Calculated properties

At the r2SCAN+SOC level, Se at the Te position (SeTe) (site 6 of 7) in monoclinic CdHg₆Te₇ (cadmium mercury telluride) in Cm, no. 8 (1 of 21 replaced) (remark: doubtful: it includes the strain energy of another functional's geometry) shows a substitution energy of -0.04 eV.

At the PBEsol level, VMnRuZn in F-43m (remark: doubtful) shows a volume of 12.6 Å³ per atom.

According to HISS, a (100) film of Co-Pt-Ni compound CoPt₂Ni (~9 Å thick ({110} of the parent tetragonal lattice)) has a net moment of 1.03 μB per atom.

According to SevenNet-l3i5 (machine-learned potential), cubic CaTcF₆ (calcium technetium fluoride) in Fm3̄m, no. 225 has a volume of 19.0 Å³ per atom.

At the r2SCAN+rVV10 level, tetragonal Ti-In-Bi compound Ti₅In₂Bi (100) in I4/mmm, no. 139 (slab thickness = 4.2 Å) shows a surface energy of 1.53 J/m².

At the r2SCAN level, a neutral Mg antisite on the Sc site (MgSc) in tetragonal Mg-Sc-Sn compound MgSc₂Sn in P4/mmm, no. 123 (supercell size: 32 atoms) shows a density of states within about 0.4 eV of the Fermi level of 0.851 states/eV per atom.

According to r2SCAN, Pb substituting for Al (next to 6 Al, 4 Co and 4 Cu) in CoNi2Cu2Al5 in P4mm (1 in 20) (remark: doubtful) has a net spin moment of the cell of 3.299 μB.

At the PBEsol level, U2Co3Si in P63/mmc shows a net moment of 0.04 μB per atom.

At the r2SCAN level, tetragonal Co-Pt compound CoPt₂ (100) in I4/mmm, no. 139 (slab thickness = 5.4 Å) shows a density of states within about 0.2 eV of the Fermi level of 0.685 states/eV per atom, a spin polarisation near the Fermi level of -19.72 % and a largest spin moment on one atom of 2.305 μB.

At the r2SCAN level, cubic Hf-Zr-Fe compound HfZrFe₄ in F4̄3m, no. 216 shows a lattice constant a of 7.052 Å.

According to optB86b-vdW, Mo substituting for Ta in Mg2TaN3 in C2/m (1 in 6) (remark: doubtful: it includes the strain energy of another functional's geometry) has a substitution energy of 2.87 eV.

At the HSE03 level, a neutral vacant Al site (VAl) in tetragonal KNaAl₂Si₂ (potassium sodium aluminum silicide) in P4mm, no. 99 (supercell size: 48 atoms) shows a largest spin moment on one atom of 0.049 μB.

According to PBEsol, tetragonal Mn-Co compound Mn₃Co₇ (101) in P4/mmm, no. 123 (slab thickness = 4.8 Å) (remark: not the ground state; doubtful) has a mean distance to the nearest neighbour of 2.327 Å, a distance between the film's outermost nuclei of 4.233 Å and a shortest distance between two atoms of 2.245 Å.

According to r2SCAN, B1 americium phosphide (001) (slab thickness = 11.3 Å) has a work function of 3.85 eV.

At the r2SCAN level, triclinic InGaB₂As₃Sb in P1, no. 1 shows an energy of formation of 0.06 eV per atom.

At the PBEsol level, Co at the Fe position (CoFe) in tetragonal YFe₂Ge₂ (yttrium iron germanide) in I4/mmm, no. 139 (1 of 10 replaced) shows a substitution energy of -0.45 eV.

At the HSE06 level, tetragonal Sc-Co-In compound Sc₃CoIn₂ (110) in P4/mmm, no. 123 (slab thickness = 9.0 Å) (remark: doubtful) shows a work function of 3.86 eV.

According to PBEsol, the (100) surface of La2AgCu in Pmn21 (7.0 Å film) has a density of states within about 0.2 eV of the Fermi level of 1.111 states/eV per atom.

At the r2SCAN level, Cl at the S position (ClS) in orthorhombic CuAlSTe in I2₁2₁2₁, no. 24 (1 of 8 replaced) shows a substitution energy of 1.63 eV.

According to HSE06, Au substituting for Mg in MgCdSSe in P4/mmm (1 in 8) has a density of states within about 0.4 eV of the Fermi level of 0.093 states/eV per atom.

According to OFR2, orthorhombic Sc-Ir-Ga compound ScIrGa in Pnma, no. 62 (remark: doubtful: it includes the strain energy of another functional's geometry) has an energy of formation of -0.90 eV per atom.

At the r2SCAN+D3(BJ)-ATM level, YScAg4 in Cmmm shows a density of states within about 0.4 eV of the Fermi level of 0.386 states/eV per atom.

According to r2SCAN, a neutral vacant Ge site (VGe) (next to 2 Ge and 2 Si) in orthorhombic SiGe in Imm2, no. 44 (supercell size: 32 atoms) has a mean outward shift of the defect site's first shell of neighbours of -0.195 Å and a largest shift of a host atom of 0.269 Å.

According to DD-r2SCANH, Pd substituting for Bi in Ba2BiTaO6 in R-3 (1 in 4) (remark: doubtful) has a net spin moment of the cell of 1.001 μB.